monoclinic W2Ni3IrCo2 intermetallic (space group Pm, no. 6)
functional: HSE06
remark: doubtful: the cells may be in different spin or electronic states, so their differences needn't come from the stated change
DOS within ~0.4 eV of EF: 0.451 states/eV per atom
mixing energy relative to WIr2Co and WNi2Co in the Ama2 structure: 56.26 meV/atom

tetragonal CoLaBN (space group P4/nmm, no. 129)
functional: HISS
DOS within ~0.4 eV of EF: 0.073 states/eV per atom

tetragonal TiAu8 intermetallic (space group I4/mmm, no. 139)
functional: LDA
DOS within ~0.4 eV of EF: 0.688 states/eV per atom

alpha-tungsten diphosphide, Cl(P) (8-fold site), with 8.33% chlorine
functional: rev-vdW-DF2
DOS within ~0.4 eV of EF: 0.343 states/eV per atom

orthorhombic Ca6Pd5Ag intermetallic (space group Cmmm, no. 65)
functional: GAM
DOS within ~0.4 eV of EF: 0.409 states/eV per atom

tetragonal Rh2UB2C (space group I4/mmm, no. 139)
functional: PBEsol
DOS within ~0.4 eV of EF: 1.063 states/eV per atom
spin polarization P close to the Fermi level: 57.57 %
maximum local spin moment: 1.539 Bohr magnetons

IrNi2AgO6 (space group R3), Co substituting for Ni (3-fold site), 12.5% Co
functional: LDA
DOS within ~0.4 eV of EF: 0.811 states/eV per atom
spin polarization P close to the Fermi level: -5.23 %
total spin moment per cell: 0.880 Bohr magnetons
maximum local spin moment: 1.521 Bohr magnetons

monoclinic Au2TaZr7C4As2 (space group Cm, no. 8), two widely spaced dopants
functional: PBEsol
DOS within ~0.4 eV of EF: 0.545 states/eV per atom